DFT results

DFT-PBE predicts that Cs4GdNaTe4 (I-4) has an energy of formation of -1.12 eV/atom.